Relaxed structures from a DFT study of these cases:
- the reaction Ru(tmm)(CO)3 → Ru(tmm)(CO)2* + CO* (Ru(tmm)(CO)3 = tricarbonyl(trimethylenemethane)ruthenium) at a full inhibitor layer of (dimethylamino)dimethyl(3,3,3-trifluoropropyl)silane (bound by SiMe2(C2H4CF3)(NMe2) → SiC7H15NF3* + ½ H2; 1.9 per nm²) on bare Ru(0001)
- the reaction Ru(tmm)(CO)3 → C7H5O3Ru* + H* (by C-H scission; Ru(tmm)(CO)3 = tricarbonyl(trimethylenemethane)ruthenium) at a full inhibitor layer of (dimethylamino)dimethyl(3,3,3-trifluoropropyl)silane (bound by SiMe2(C2H4CF3)(NMe2) → SiC7H15NF3* + ½ H2; 1.9 per nm²) on bare Ru(0001)
- tricarbonyl(trimethylenemethane)ruthenium adsorbed on a full inhibitor layer of (dimethylamino)dimethyl(3,3,3-trifluoropropyl)silane (bound by SiMe2(C2H4CF3)(NMe2) → SiC7H15NF3* + ½ H2; 1.9 per nm²), less one molecule per cell, on bare Ru(0001)

They can include metastable forms and reference structures, such as a clean host or a free molecule. Learned potentials proposed many of the starting structures, and made any amorphous part.

A slab (C28F9H51N3O3Ru101Si3), relaxed in r2SCAN+rVV10 with the first 50 atoms held:
198
Lattice="13.485 0 0 -6.7425 11.6784 0 0 0 30" pbc="T T F"
Ru 0 1.557 6
Ru 2.697 1.557 6
Ru 5.394 1.557 6
Ru 8.091 1.557 6
Ru 10.788 1.557 6
Ru -1.349 3.893 6
Ru 1.348 3.893 6
Ru 4.045 3.893 6
Ru 6.742 3.893 6
Ru 9.439 3.893 6
Ru -2.697 6.229 6
Ru 0 6.229 6
Ru 2.697 6.229 6
Ru 5.394 6.229 6
Ru 8.091 6.229 6
Ru -4.046 8.564 6
Ru -1.349 8.564 6
Ru 1.348 8.564 6
Ru 4.045 8.564 6
Ru 6.742 8.564 6
Ru -5.394 10.9 6
Ru -2.697 10.9 6
Ru 0 10.9 6
Ru 2.697 10.9 6
Ru 5.394 10.9 6
Ru 1.348 0.779 8.126
Ru 4.045 0.779 8.126
Ru 6.742 0.779 8.126
Ru 9.439 0.779 8.126
Ru 12.136 0.779 8.126
Ru 0 3.114 8.126
Ru 2.697 3.114 8.126
Ru 5.394 3.114 8.126
Ru 8.091 3.114 8.126
Ru 10.788 3.114 8.126
Ru -1.349 5.45 8.126
Ru 1.348 5.45 8.126
Ru 4.045 5.45 8.126
Ru 6.742 5.45 8.126
Ru 9.439 5.45 8.126
Ru -2.697 7.786 8.126
Ru 0 7.786 8.126
Ru 2.697 7.786 8.126
Ru 5.394 7.786 8.126
Ru 8.091 7.786 8.126
Ru -4.046 10.121 8.126
Ru -1.349 10.121 8.126
Ru 1.348 10.121 8.126
Ru 4.045 10.121 8.126
Ru 6.742 10.121 8.126
Ru 0 1.57 10.201
Ru 2.699 1.57 10.221
Ru 5.382 1.571 10.222
Ru 8.084 1.576 10.23
Ru 10.78 1.565 10.204
Ru 9.45 3.888 10.211
Ru -4.042 8.551 10.249
Ru -5.393 10.887 10.24
Ru -0.009 10.883 10.236
Ru 2.711 10.888 10.235
Ru 5.387 10.887 10.244
Ru -1.356 3.873 10.263
Ru 1.366 3.891 10.271
Ru 4.036 3.89 10.266
Ru 6.75 3.903 10.256
Ru -2.72 6.206 10.262
Ru 0 6.214 10.251
Ru 2.707 6.242 10.262
Ru 5.387 6.241 10.265
Ru 8.104 6.227 10.264
Ru -1.354 8.554 10.255
Ru 1.356 8.555 10.254
Ru 4.048 8.574 10.276
Ru 6.744 8.56 10.285
Ru -2.709 10.898 10.253
Ru 1.367 0.786 12.243
Ru 4.097 0.759 12.289
Ru 6.709 0.782 12.258
Ru 9.398 0.783 12.277
Ru 12.188 0.779 12.301
Ru 0.025 3.089 12.325
Ru 8.087 3.109 12.325
Ru 5.414 3.169 12.291
Ru 4.088 5.446 12.303
Ru -1.36 5.475 12.343
Ru 1.374 5.464 12.307
Ru 6.694 5.455 12.296
Ru -0.011 7.738 12.306
Ru -2.676 7.764 12.294
Ru 5.357 7.77 12.31
Ru -4.042 10.101 12.278
Ru -1.392 10.129 12.294
Ru 1.309 10.107 12.288
Ru 6.756 10.123 12.319
Ru 2.738 3.04 12.391
Ru 2.646 7.726 12.396
Ru 8.104 7.799 12.398
Ru 10.818 3.032 12.529
Ru 9.407 5.462 12.518
Ru 4.025 10.131 12.455
C -1.222 3.882 13.733
C 9.469 3.841 13.806
C 2.609 10.969 13.825
C 5.249 0.249 14.002
C 5.695 11.456 14.038
H 8.411 3.294 14.065
C 1.382 7.084 14.137
H 6.316 0.585 14.219
H 0.294 7.44 14.223
H 1.696 0.604 14.297
H 1.261 5.958 14.276
O 1.63 10.405 14.369
H -1.566 10.902 14.425
Ru 10.728 0.595 14.518
O 6.62 10.812 14.52
H 0.697 2.092 14.63
N 2.797 2.394 14.615
N 8.179 7.929 14.62
Si 9.011 6.296 14.715
H -4.843 9.998 14.696
H 5.778 3.502 14.752
H 9.835 3.857 14.837
H 6.231 7.158 14.754
C 1.616 1.554 14.869
O -1.05 4.133 14.905
H -3.45 8.911 14.893
H 6.341 8.905 14.96
Si 4.329 1.492 15.11
H 3.397 4.354 15.141
C -4.505 9.052 15.134
H 1.651 4.028 15.247
H -2.119 7.084 15.168
C 6.823 7.964 15.187
H 4.108 8.549 15.21
H -0.434 9.072 15.166
C 2.646 3.617 15.427
C 5.552 2.808 15.576
H 4.266 6.842 15.627
H 6.835 5.454 15.658
C -2.907 6.574 15.728
H 1.543 1.228 15.914
H 6.496 2.338 15.865
H 8.072 4.265 15.853
C 7.883 5.333 15.937
Si 1.97 7.527 15.916
C 3.806 7.787 15.931
H -2.507 5.597 16.007
H 8.377 0.578 16.104
C 9.239 1.236 16.086
H 9.047 2.302 16.096
H -4.608 9.133 16.225
C -0.197 9.359 16.192
H -0.182 10.457 16.219
C 11.605 1.593 16.326
H 11.491 2.668 16.294
H -0.245 5.511 16.336
H 6.838 7.845 16.277
H -3.534 11.323 16.29
H 5.208 3.413 16.417
H 3.135 10.37 16.385
C 3.974 11.053 16.373
H 2.734 3.395 16.497
C 3.898 0.433 16.611
C 10.483 0.761 16.591
H 12.595 1.223 16.57
H -3.101 7.138 16.646
N 1.077 8.838 16.61
H 4.953 10.642 16.594
H -1.019 9.021 16.846
H -1.903 11.595 16.831
H 4.195 8.042 16.921
H 2.267 5.249 16.973
C 1.669 6.136 17.161
C 0.191 5.793 17.295
C 8.079 5.723 17.404
H 8.036 6.803 17.572
H -0.376 6.65 17.669
H 2.449 1.601 17.79
F 0.492 3.495 17.808
H 9.047 5.385 17.779
C 3.394 1.066 17.907
F 5.778 5.486 17.941
C 1.374 9.209 17.982
H 2.04 6.534 18.113
H 1.329 10.3 18.1
C -0.09 4.651 18.226
H 4.119 1.773 18.318
F 7.059 3.766 18.275
F -1.416 4.396 18.317
C 7.034 5.118 18.302
H 2.378 8.894 18.271
F -4.541 10.81 18.566
H 0.661 8.772 18.698
C 3.148 0.018 18.962
F -2.485 10.978 19.235
F 0.354 4.87 19.477
F 7.192 5.488 19.584
F 2.726 0.555 20.116

A slab (C21F9H45N3Ru100Si3), relaxed in r2SCAN+rVV10 with the first 50 atoms held:
181
Lattice="13.485 0 0 -6.7425 11.6784 0 0 0 27.5" pbc="T T F"
Ru 0 1.557 6
Ru 2.697 1.557 6
Ru 5.394 1.557 6
Ru 8.091 1.557 6
Ru 10.788 1.557 6
Ru -1.349 3.893 6
Ru 1.348 3.893 6
Ru 4.045 3.893 6
Ru 6.742 3.893 6
Ru 9.439 3.893 6
Ru -2.697 6.229 6
Ru 0 6.229 6
Ru 2.697 6.229 6
Ru 5.394 6.229 6
Ru 8.091 6.229 6
Ru -4.046 8.564 6
Ru -1.349 8.564 6
Ru 1.348 8.564 6
Ru 4.045 8.564 6
Ru 6.742 8.564 6
Ru -5.394 10.9 6
Ru -2.697 10.9 6
Ru 0 10.9 6
Ru 2.697 10.9 6
Ru 5.394 10.9 6
Ru 1.348 0.779 8.126
Ru 4.045 0.779 8.126
Ru 6.742 0.779 8.126
Ru 9.439 0.779 8.126
Ru 12.136 0.779 8.126
Ru 0 3.114 8.126
Ru 2.697 3.114 8.126
Ru 5.394 3.114 8.126
Ru 8.091 3.114 8.126
Ru 10.788 3.114 8.126
Ru -1.349 5.45 8.126
Ru 1.348 5.45 8.126
Ru 4.045 5.45 8.126
Ru 6.742 5.45 8.126
Ru 9.439 5.45 8.126
Ru -2.697 7.786 8.126
Ru 0 7.786 8.126
Ru 2.697 7.786 8.126
Ru 5.394 7.786 8.126
Ru 8.091 7.786 8.126
Ru -4.046 10.121 8.126
Ru -1.349 10.121 8.126
Ru 1.348 10.121 8.126
Ru 4.045 10.121 8.126
Ru 6.742 10.121 8.126
Ru 2.696 1.569 10.242
Ru 5.381 1.563 10.238
Ru 9.448 3.889 10.199
Ru 0 6.225 10.239
Ru 2.703 6.231 10.238
Ru -4.049 8.553 10.243
Ru -1.358 8.56 10.198
Ru 1.354 8.578 10.248
Ru 4.053 8.567 10.228
Ru -2.699 10.906 10.232
Ru 0.001 1.559 10.252
Ru 8.095 1.559 10.263
Ru 10.783 1.56 10.252
Ru -1.357 3.896 10.252
Ru 1.36 3.891 10.264
Ru 4.038 3.876 10.271
Ru 6.745 3.897 10.263
Ru -2.715 6.21 10.259
Ru 5.394 6.239 10.255
Ru 8.104 6.222 10.268
Ru 6.75 8.558 10.261
Ru -5.393 10.913 10.254
Ru 0.002 10.874 10.259
Ru 2.694 10.891 10.262
Ru 5.397 10.898 10.25
Ru 9.455 0.747 12.288
Ru 1.328 0.759 12.297
Ru 6.749 0.751 12.309
Ru 12.138 0.781 12.306
Ru -0.048 3.116 12.292
Ru 8.082 3.105 12.325
Ru 5.412 3.16 12.31
Ru 4.098 5.449 12.292
Ru -1.35 5.457 12.288
Ru 1.326 5.491 12.297
Ru 6.689 5.468 12.304
Ru -2.662 7.775 12.263
Ru -0.021 7.794 12.282
Ru 2.668 7.759 12.32
Ru 5.377 7.78 12.294
Ru -4.075 10.135 12.286
Ru 4.072 10.131 12.282
Ru 6.721 10.149 12.289
Ru -1.36 10.168 12.303
Ru 2.666 3.149 12.41
Ru 10.852 3.063 12.378
Ru 8.112 7.826 12.396
Ru 1.407 10.119 12.41
Ru 4.06 0.803 12.495
Ru 9.439 5.464 12.511
C 9.537 3.795 13.744
C -1.389 11.539 13.793
H 8.474 3.248 14.043
C 1.356 7.199 13.968
H 6.323 0.494 14.072
H 0.299 7.646 14.161
H 1.221 6.137 14.304
H -4.204 10.034 14.396
H -2.989 8.693 14.472
Si 3.675 1.765 14.639
N 2.516 3.191 14.646
N 8.453 8.089 14.587
H 0.77 1.984 14.733
Si 8.962 6.32 14.669
H 4.599 8.693 14.742
H 0.474 3.73 14.764
H 9.951 3.749 14.759
C -3.959 9.038 14.846
H -1.625 11.184 14.796
H 5.816 3.116 14.862
H 3.987 4.688 14.938
H 6.927 9.515 14.862
H 3.647 10.726 14.9
N 1.704 9.872 15.044
C 1.148 2.934 15.119
H 9.08 0.198 15.16
H 2.319 5.196 15.248
H 6.466 7.841 15.204
H 6.609 5.7 15.27
H -2.144 6.758 15.297
Si 2.236 8.177 15.302
C 7.267 8.563 15.298
C 3.025 4.376 15.35
H 4.405 7.061 15.388
C 2.706 10.881 15.432
C 5.214 2.457 15.503
C 4.078 8.099 15.495
H -0.338 9.515 15.476
H 7.723 4.414 15.625
H 1.904 0.31 15.652
C 7.591 5.495 15.714
H 0.209 11.184 15.716
H 5.872 1.64 15.807
C -3.011 6.338 15.812
C 0.487 10.138 15.829
C 2.926 0.578 15.936
H -3.861 9.234 15.924
H -3.242 11.331 15.869
H -2.742 5.318 16.101
H 1.099 2.921 16.215
H -0.005 6.297 16.238
H 4.967 3.022 16.402
H 3.141 4.175 16.422
H 7.491 8.744 16.358
H 4.368 8.445 16.494
H 2.9 10.868 16.516
H -3.177 6.906 16.733
H 0.65 9.958 16.9
C 1.671 7.484 16.978
C 0.267 6.905 17.106
C 7.6 5.867 17.197
H 2.399 6.684 17.165
H -0.495 7.682 17.201
C 2.964 1.035 17.393
H 7.468 6.938 17.36
F 5.279 5.435 17.474
H 2.379 1.94 17.572
H 3.984 1.24 17.726
H 8.542 5.585 17.673
H 1.854 8.218 17.769
F 6.659 3.85 18.017
C 6.514 5.191 17.987
F -5.61 11.339 18.021
F 0.948 4.926 18.211
F -3.623 10.502 18.237
C 0.127 6.001 18.302
C -4.329 11.658 18.315
F -1.126 5.517 18.422
F 6.487 5.611 19.264
F 0.425 6.623 19.456
F 2.438 0.364 19.602

A slab (C21F9H45N3Ru100Si3), relaxed in r2SCAN+rVV10 with the first 50 atoms held:
181
Lattice="13.485 0 0 -6.7425 11.6784 0 0 0 27.5" pbc="T T F"
Ru 0 1.557 6
Ru 2.697 1.557 6
Ru 5.394 1.557 6
Ru 8.091 1.557 6
Ru 10.788 1.557 6
Ru -1.349 3.893 6
Ru 1.348 3.893 6
Ru 4.045 3.893 6
Ru 6.742 3.893 6
Ru 9.439 3.893 6
Ru -2.697 6.229 6
Ru 0 6.229 6
Ru 2.697 6.229 6
Ru 5.394 6.229 6
Ru 8.091 6.229 6
Ru -4.046 8.564 6
Ru -1.349 8.564 6
Ru 1.348 8.564 6
Ru 4.045 8.564 6
Ru 6.742 8.564 6
Ru -5.394 10.9 6
Ru -2.697 10.9 6
Ru 0 10.9 6
Ru 2.697 10.9 6
Ru 5.394 10.9 6
Ru 1.348 0.779 8.126
Ru 4.045 0.779 8.126
Ru 6.742 0.779 8.126
Ru 9.439 0.779 8.126
Ru 12.136 0.779 8.126
Ru 0 3.114 8.126
Ru 2.697 3.114 8.126
Ru 5.394 3.114 8.126
Ru 8.091 3.114 8.126
Ru 10.788 3.114 8.126
Ru -1.349 5.45 8.126
Ru 1.348 5.45 8.126
Ru 4.045 5.45 8.126
Ru 6.742 5.45 8.126
Ru 9.439 5.45 8.126
Ru -2.697 7.786 8.126
Ru 0 7.786 8.126
Ru 2.697 7.786 8.126
Ru 5.394 7.786 8.126
Ru 8.091 7.786 8.126
Ru -4.046 10.121 8.126
Ru -1.349 10.121 8.126
Ru 1.348 10.121 8.126
Ru 4.045 10.121 8.126
Ru 6.742 10.121 8.126
Ru 2.699 1.566 10.213
Ru 4.041 3.885 10.249
Ru 6.741 3.897 10.249
Ru -2.695 6.229 10.236
Ru 0.003 6.226 10.25
Ru 2.687 6.23 10.24
Ru -1.349 8.57 10.249
Ru 1.337 8.576 10.241
Ru 4.027 8.56 10.242
Ru -5.4 10.884 10.239
Ru 2.689 10.898 10.248
Ru -0.001 1.565 10.256
Ru 5.395 1.553 10.264
Ru 8.084 1.556 10.257
Ru 10.785 1.561 10.253
Ru -1.345 3.889 10.252
Ru 1.347 3.889 10.259
Ru 9.444 3.905 10.253
Ru 5.398 6.226 10.254
Ru 8.098 6.238 10.264
Ru -4.054 8.555 10.268
Ru 6.749 8.556 10.283
Ru -2.693 10.901 10.268
Ru 0.008 10.899 10.254
Ru 5.402 10.898 10.253
Ru 1.355 0.749 12.296
Ru 4.05 0.783 12.337
Ru 6.73 0.792 12.302
Ru 9.453 0.801 12.285
Ru 12.127 0.759 12.29
Ru 2.7 3.101 12.346
Ru 5.43 3.128 12.304
Ru 8.092 3.086 12.296
Ru 10.77 3.086 12.287
Ru 4.045 5.397 12.281
Ru 6.699 5.443 12.288
Ru 9.428 5.415 12.334
Ru -1.329 5.455 12.281
Ru 1.339 5.459 12.289
Ru 0 7.749 12.277
Ru -2.669 7.785 12.3
Ru 2.695 7.763 12.324
Ru 5.34 7.807 12.306
Ru -4.025 10.104 12.291
Ru -1.367 10.13 12.289
Ru 6.73 10.142 12.292
Ru 4.076 10.161 12.274
Ru -0.014 3.127 12.402
Ru 8.09 7.793 12.43
Ru 1.357 10.126 12.392
C 2.554 1.686 13.985
H 1.769 0.827 14.133
C 3.567 7.863 14.252
H 4.656 8.119 14.27
H 3.487 1.223 14.405
C 9.082 5.011 14.403
H -2.26 8.03 14.486
H 8.056 4.659 14.615
H 3.49 6.886 14.74
H 0.143 8.282 14.741
H -0.767 9.812 14.656
N 1.331 10.038 14.693
H 11.666 2.07 14.847
N 0.052 3.043 14.757
H 9.748 4.222 14.78
H 2.301 5.224 14.843
N 8.182 7.83 14.799
H -3.972 9.493 14.81
H 7.04 0.189 14.872
H 8.801 0.346 14.929
H -0.434 0.975 14.873
H -1.546 4.392 14.926
H 0.046 5.155 14.947
H 4.294 11.162 14.906
H 6.472 6.59 15.047
H -5.692 9.893 14.954
H 6.182 8.339 15.088
C 0.111 9.319 15.098
C -0.805 1.936 15.24
Si 1.792 2.83 15.249
C 1.219 11.406 15.249
C -0.52 4.291 15.297
H -1.647 6.613 15.321
C -2.446 7.355 15.339
C -4.919 9.18 15.264
Si 2.822 9.186 15.327
Si 9.351 6.564 15.351
C 6.863 7.549 15.398
H 3.661 4.378 15.567
C 2.571 4.483 15.601
C 4.071 10.511 15.758
H 5.013 10.042 16.057
H -2.327 7.968 16.241
H -0.014 9.318 16.189
H -0.852 1.909 16.336
H 1.171 11.387 16.348
H -0.544 4.285 16.396
H -4.824 9.219 16.359
H 6.914 7.551 16.494
H 2.282 4.854 16.588
H 3.727 11.134 16.588
H 1.298 0.91 16.712
H 1.571 7.557 16.721
C 1.834 1.852 16.867
C 2.307 8.338 16.942
H 2.882 1.569 17.024
H 4.005 6.975 17.007
H 10.264 4.393 17.116
C 9.036 6.193 17.188
H 8.081 5.672 17.307
C 3.505 7.707 17.648
H 1.819 9.05 17.617
C 10.16 5.301 17.717
H -2.361 5.816 17.7
H 8.983 7.106 17.789
H 4.249 8.456 17.932
H 0.334 3.008 17.983
C 1.313 2.545 18.127
H 1.991 3.332 18.463
F 2.216 6.005 18.694
C 3.13 6.984 18.915
F 0.22 0.632 18.988
C 9.953 4.839 19.135
C 1.141 1.584 19.274
F 8.824 4.117 19.275
F 10.977 4.054 19.54
F 4.201 6.391 19.477
F 2.285 0.938 19.574
F 2.597 7.804 19.835
F 9.878 5.867 20.001
F 0.729 2.209 20.389

A slab (C28F9H51N3O3Ru101Si3), relaxed in r2SCAN+rVV10 with the first 50 atoms held:
198
Lattice="13.485 0 0 -6.7425 11.6784 0 0 0 30" pbc="T T F"
Ru 0 1.557 6
Ru 2.697 1.557 6
Ru 5.394 1.557 6
Ru 8.091 1.557 6
Ru 10.788 1.557 6
Ru -1.349 3.893 6
Ru 1.348 3.893 6
Ru 4.045 3.893 6
Ru 6.742 3.893 6
Ru 9.439 3.893 6
Ru -2.697 6.229 6
Ru 0 6.229 6
Ru 2.697 6.229 6
Ru 5.394 6.229 6
Ru 8.091 6.229 6
Ru -4.046 8.564 6
Ru -1.349 8.564 6
Ru 1.348 8.564 6
Ru 4.045 8.564 6
Ru 6.742 8.564 6
Ru -5.394 10.9 6
Ru -2.697 10.9 6
Ru 0 10.9 6
Ru 2.697 10.9 6
Ru 5.394 10.9 6
Ru 1.348 0.779 8.126
Ru 4.045 0.779 8.126
Ru 6.742 0.779 8.126
Ru 9.439 0.779 8.126
Ru 12.136 0.779 8.126
Ru 0 3.114 8.126
Ru 2.697 3.114 8.126
Ru 5.394 3.114 8.126
Ru 8.091 3.114 8.126
Ru 10.788 3.114 8.126
Ru -1.349 5.45 8.126
Ru 1.348 5.45 8.126
Ru 4.045 5.45 8.126
Ru 6.742 5.45 8.126
Ru 9.439 5.45 8.126
Ru -2.697 7.786 8.126
Ru 0 7.786 8.126
Ru 2.697 7.786 8.126
Ru 5.394 7.786 8.126
Ru 8.091 7.786 8.126
Ru -4.046 10.121 8.126
Ru -1.349 10.121 8.126
Ru 1.348 10.121 8.126
Ru 4.045 10.121 8.126
Ru 6.742 10.121 8.126
Ru 5.393 1.543 10.215
Ru -0.002 1.565 10.248
Ru 2.694 1.561 10.225
Ru 8.085 1.55 10.242
Ru 10.782 1.558 10.24
Ru -1.351 3.886 10.24
Ru 6.733 3.894 10.245
Ru 8.097 6.239 10.249
Ru -1.345 8.569 10.25
Ru -5.396 10.901 10.244
Ru 2.697 10.895 10.248
Ru 1.342 3.876 10.271
Ru 4.033 3.868 10.256
Ru 9.436 3.914 10.266
Ru -2.704 6.233 10.266
Ru 0.006 6.239 10.257
Ru 2.699 6.24 10.271
Ru 5.41 6.232 10.252
Ru -4.049 8.564 10.254
Ru 1.353 8.575 10.251
Ru 4.039 8.57 10.259
Ru 6.756 8.567 10.254
Ru -2.7 10.899 10.255
Ru 0.011 10.897 10.253
Ru 5.395 10.908 10.26
Ru 1.355 0.775 12.284
Ru 4.021 0.772 12.31
Ru 6.736 0.784 12.298
Ru 9.439 0.798 12.269
Ru 12.131 0.771 12.282
Ru 8.108 3.081 12.295
Ru 10.744 3.078 12.273
Ru 4.072 5.44 12.282
Ru 6.707 5.403 12.336
Ru -1.345 5.471 12.282
Ru 1.345 5.459 12.278
Ru -2.672 7.811 12.308
Ru -0.005 7.785 12.272
Ru 5.407 7.823 12.286
Ru -1.368 10.145 12.279
Ru 4.073 10.146 12.303
Ru -4.032 10.172 12.277
Ru 6.738 10.171 12.275
Ru -0.063 3.11 12.389
Ru 2.634 3.124 12.384
Ru 5.387 3.151 12.364
Ru 9.421 5.466 12.364
Ru 2.7 7.771 12.357
Ru 8.081 7.831 12.378
Ru 1.355 10.138 12.381
H 5.352 1.573 13.358
C 5.57 4.462 13.955
H -1.579 5.107 14.236
H 4.668 5.09 14.238
H -2.481 8.49 14.323
H 7.341 2.399 14.449
H 5.867 8.204 14.433
C 2.486 3.613 14.476
C 9.275 5.41 14.512
C 2.804 7.555 14.485
H 4.443 10.752 14.458
H 10.983 2.887 14.59
N -0.426 3.348 14.622
N 7.962 8.058 14.645
H -0.835 9.983 14.588
H 2.57 4.696 14.665
H 8.334 4.905 14.723
H 0.163 5.392 14.67
H 0.014 8.415 14.717
H -4.409 9.877 14.744
N 1.272 10.113 14.667
H 7.311 10.07 14.674
H 7.085 0.312 14.832
H 3.434 3.183 14.849
H 3.755 7.09 14.777
H 8.855 0.37 14.89
H 12.04 1.516 14.942
C -0.713 4.77 14.861
H 10.053 4.772 14.942
H 6.474 6.579 14.89
H 2.015 6.882 14.851
C 6.609 7.644 15.042
H 2.098 0.764 15.111
C 11.903 2.583 15.121
C -5.361 9.454 15.086
C 0.014 9.459 15.053
C 6.252 4.134 15.191
C 1.235 11.482 15.212
H 0.394 0.549 15.345
C 7.182 3.039 15.324
C -2.646 7.962 15.287
Si 9.252 7.01 15.386
H -1.803 7.29 15.445
Si 2.648 9.164 15.361
C 4.135 10.283 15.411
Si 1.121 2.942 15.505
C 1.263 1.075 15.752
H 5.003 9.744 15.788
H 8.077 3.194 15.919
H -1.054 4.949 15.885
H -2.596 8.752 16.042
H 6.398 7.901 16.09
H -0.144 9.489 16.139
H 3.944 11.107 16.107
O -2.296 11.487 16.064
C 4.851 0.882 16.212
H 11.742 2.759 16.194
H -5.413 9.522 16.181
H 1.179 11.477 16.31
C 5.988 4.743 16.473
H 5.174 5.459 16.55
Ru 5.494 2.622 16.68
H 1.177 4.9 17.032
C 0.932 3.84 17.143
H 6.837 4.963 17.111
C 1.542 0.602 17.188
C 8.808 6.874 17.239
H 3.861 7.309 17.176
H 1.4 8.103 17.224
C 2.255 8.785 17.178
H -4.604 11.366 17.195
H 9.322 4.741 17.311
H 7.721 6.901 17.335
H -0.082 3.775 17.543
F 6.399 10.874 17.485
F -1.897 6.139 17.609
H 2.103 1.336 17.767
H -4.321 7.762 17.774
C 3.467 8.102 17.819
H 1.986 9.674 17.757
C 6.787 2.079 17.914
H 1.59 3.454 17.917
C 0.302 0.288 17.976
F -0.604 1.289 17.961
C 4.202 2.992 18.035
C 9.299 5.614 17.97
H 4.278 8.811 18.003
C -2.807 5.759 18.548
O 7.608 1.684 18.617
H 8.653 5.361 18.815
O 3.609 3.251 18.985
F 2.211 6.485 19.007
F -2.359 4.601 19.065
C 3.158 7.439 19.135
F 0.581 0.021 19.26
F -2.752 6.684 19.519
F 4.255 6.837 19.642
F 2.717 8.311 20.058
